Calculated properties

formula, symmetry, system, method, remark, ΔE_sub [eV]
alpha-PbO2-type germania, Pbcn, "B on the Ge site (BGe), 1/8 substitution", HSE06, doubtful: it includes the strain energy of another functional's geometry, 2.44
hexagonal La5Pb3C, P63/mcm, "N on the C site (NC), 1/4 substitution", r2SCAN+SOC, -, -2.56
SrPtGa, P-6m2, "Cd substituting for Ga, 1 in 8", r2SCAN, doubtful, 0.65
orthorhombic AgAlO2 (silver aluminate), Pna21, "Co on the Ag site (CoAg), 1/8 substitution", r2SCAN+rVV10, doubtful: it includes the strain energy of another functional's geometry, 0.31